Computed values

According to r2SCAN, Ta3Al2C (tantalum aluminum carbide) in P4132 has an intrinsic resistivity at 300 K of 70 uOhm cm.
At the r2SCAN level, Sr2NiNbO6 (strontium nickel niobium oxide) in I4/m shows a V/N of 12 Å³/atom.
At the r2SCAN level, DyFe2Co2B (dysprosium iron cobalt boride) in Cmm2 shows a V/N of 13 Å³/atom.
At the DD-r²SCANH with spin-orbit coupling level, Ba3Mo2O9 (barium molybdenum oxide) in R-3c shows a smallest vertical gap relative to the band gap E_g, both from DD-r2SCANH of 0.05 eV.